DFT results

Q: What does RPBE give for AsH₃ on clean Ta(110) (coverage 0.81 per nm², reacted: split into As (on Ta) and 3 × H (on Ta), 3 As-H bonds opened)?
A: The shortest bond from adsorbate As to surface Ta is 2.57 Å.